Simulation summary

Crystal; Space group; System; observed; Functional; Remark; Surface energy [J/m²]
HfWCo2Si2; Pmc21; (010) surface, 7.1 Å film; -; PET-OMat-S (machine-learned potential); -; 2.48
InN6Sc5; #12; (100) slab, 14.3 Å thin film; -; optB88-vdW; doubtful: it includes the strain energy of another functional's geometry; 2.97
AlN3ScY; #156; (11-20) slab, 6.4 Å thin film; -; SevenNet-0 (machine-learned potential); -; 1.49
Co (cobalt); #225; (111) slab, 12.0 Å thin film; Co (Fm-3m): mean surface energy 1.95 J/m² (solid-vapour, near melting point); LDA; doubtful: it includes the strain energy of another functional's geometry; 2.64
NaYS2 (sodium yttrium sulfide); #166; (11-20) slab, 4.0 Å thin film; -; GGA-PBE; -; 0.63
CoS2; Pa-3; (001) surface, 8.1 Å film; -; GGA-PBEsol; -; 0.55
Ta2O5; Pmmn; (100) surface, 9.6 Å film; -; GGA-PBEsol; -; 0.82
CoFe; #166; (10-10) slab, 5.7 Å thin film; -; MEAM (force field); -; 2.27